Simulation summary

RuHfPb₂O₆ (I4/m, no. 87), +2.4% (110) biaxial strain, out-of-plane dimension fixed by GGA-PBEsol -> mean NN distance 2.138 angstrom, shortest Hf–neighbor distance in the first coordination shell 2.055 angstrom, maximum distance from Hf to its first-shell neighbors 2.107 angstrom
InS, two-dimensional crystal by HSE -> ionization potential 6.89 eV